compound  symmetry  case  theory  remark  result  lab value
ZnO (zinc oxide)  -  Ga_i migration, triply positive  CCSD(T) embedded in RPA+  In r2SCAN a form with the displaced host atom further from the guest, or the host further rearranged, lies up to 0.3 eV below the lowest compact form; this method missed its lab check  migration barrier in the (0 0 1) plane 1.49 eV  -
BaY2O4  Pnma  Ba migration by the vacancy mechanism, charge: 2, path: the easiest  r2SCAN on a learned potential's paths  -  activation energy for migration 0.80 eV  -
β-Ga2O3  C2/m, #12  Mg_i migration, doubly positive  r2SCAN  -  energy barrier for migration along [0 1 0] 0.62 eV; upper limit on E_mig for (2 0 -1) in-plane diffusion 0.87 eV; upper-bound migration barrier for 3D percolation 0.95 eV  -
Si  -  Ti migration by the interstitial mechanism, diamond-cubic, charge 0, unpaired electrons: 2  CCSD(T) embedded in RPA+  The program warned of gap_may_close; The program warned of embedding_orbital_count_uncertain and gap_may_close  energy barrier for migration in three dimensions 2.05 eV  -
GaAs (gallium arsenide)  -  N_i migration, singly negative  HSE06  -  energy barrier for migration in three dimensions 1.73 eV  -
Al2O3  -  Sn migration by the vacancy mechanism, θ-phase, on Al's site, paired with a vacancy of Al, charge -2  HSE06  The r2SCAN search in the smaller supercell gave a path whose top lies 0.3 eV above this path's highest saddle in that same cell; this method missed its lab check  migration energy barrier in the [0 1 0] direction 2.69 eV  -
AlAs (aluminum arsenide)  -  H_i migration, singly positive  RPA+ on HSE06's orbitals  -  energy barrier for migration in three dimensions 0.59 eV  -
chalcopyrite CdSnP2  -  Cd_i migration, ion charge: 2, path: the easiest  HSE06 on a learned potential's paths  -  activation energy for migration 0.41 eV  -
GaN (gallium nitride)  -  Na_i migration, singly positive  r2SCAN  this method missed its lab check  migration energy barrier in the [0 0 1] direction 2.48 eV  -
ordered Ga0.5Al0.5Sb  I-42d, #122  Al diffusion via vacancies, ion charge: 3, path: the easiest  HSE06 on a learned potential's paths  -  activation energy for migration 1.78 eV  -
AlN  -  Hf migration by the interstitial mechanism, wurtzite, charge +2  HSE06  this method missed its lab check  migration barrier in the (0 0 1) plane 2.37 eV  -
InP  -  Na migration by the interstitial mechanism, zinc-blende, charge +1  HSE06  -  energy barrier for migration in three dimensions 0.91 eV  -
Ti3RuO8 (titanium ruthenium oxide)  Immm, #71  O diffusion via vacancies, path: the easiest  r2SCAN on a learned potential's paths  -  activation energy for migration 1.06 eV  -
GaSb  F-43m  Si migration by the interstitial mechanism, zinc-blende, charge +2  r2SCAN  -  3D migration energy barrier Em 1.35 eV  -
ZnTe (zinc telluride)  -  migration of the Li_Zn–v_Zn pair, triply negative  HSE06  The guest and the vacancy have formal charges of one sign, so they may repel, and be kept together only by the definition  3D migration energy barrier Em 1.20 eV; energy of the highest-lying transition state in which the impurity atom moves 0.45 eV  -
MgFe2PdO6 (magnesium iron palladium oxide)  R3, #146  Mg_i migration, ion charge: 2, path: the easiest  HSE06 on a learned potential's paths  -  activation energy for migration 2.23 eV  -
B1 ScSe  -  Se_i migration, path: the easiest  r2SCAN on a learned potential's paths  -  activation energy for migration 0.08 eV  -
InAs (indium arsenide)  -  As_i migration, path: the easiest  r2SCAN+rVV10 on a learned potential's paths  -  activation energy for migration 0.23 eV  -
BeO  -  N migration by the vacancy mechanism, wurtzite, on O's site, paired with a vacancy of O, charge +1  r2SCAN  this method missed its lab check  migration barrier in the (0 0 1) plane 2.52 eV  -
hcp Ti  P63/mmc, #194  migration of the Mn_Ti–v_Ti pair  r2SCAN  -  migration barrier in the (0 0 1) plane 0.84 eV; energy of the highest-lying transition state in which the impurity atom moves 0.84 eV; upper-bound migration barrier for 3D percolation 0.94 eV; activation energy of diffusion 3.09 eV; vacancy formation energy 2.34 eV; solute-vacancy binding energy (positive = attractive) 0.10 eV  Ti (β, Im-3m): activation energy of diffusion 2.797 eV (for Mn, above about 1200 C, radioactive tracer)
MgCd7Te8  F-43m  Mg migration by the interstitial mechanism, charge: 2, path: the easiest  r2SCAN+rVV10 on a learned potential's paths  -  activation energy for migration 0.65 eV  -
GaP (gallium phosphide)  -  Ag_i migration, singly positive  RPA+ on r2SCAN's orbitals  -  energy barrier for migration in three dimensions 0.37 eV  -
MgO (magnesium oxide)  -  P_i migration, singly negative  HSE06  this method missed its lab check  energy barrier for migration in three dimensions 1.22 eV  -
polar orthorhombic HfO2  -  Cr_i migration, triply positive, unpaired electrons: 3  RPA+ on HSE06's orbitals  this method missed its lab check  migration energy barrier in the [0 0 1] direction 3.40 eV  -